HSE06 hybrid DFT predicts that Mg2ZnSe2S (Cmc21) has a calculated band gap of 3.58 eV. HSE06 hybrid DFT gives matlockite-type CaClF a calculated band gap of 7.26 eV.